crystal, theory, remark, result
orthorhombic GeS(100) on top of hexagonal WS₂(0001), r2SCAN+rVV10, -, work of separation 0.409 J/m²; shortest distance across 3.25 Å; interface dipole -0.0406 eV
cubic TbHg(110) on top of tetragonal CdZnTe₂(100) [zincblende (110)], r2SCAN+rVV10, this method failed a lab check: work of separation, work of separation 1.34 J/m²